First-principles data

Formula; Space group; Functional; Result
K₂ThF₆; P6̄2m; r2SCAN meta-GGA; "elastic constant (C11) 73.6 GPa; elastic constant (C12) 37.8 GPa; elastic constant (C13) 24.9 GPa; elastic constant (C33) 136 GPa; elastic constant (C44) 17.6 GPa"
MnInTaO₆; P4₂nm; r2SCAN+U and HSE06; "elastic constant (C11) 284 GPa; elastic constant (C12) 196 GPa; elastic constant (C13) 155 GPa; elastic constant (C33) 438 GPa; elastic constant (C44) 97.0 GPa; elastic constant (C66) 208 GPa"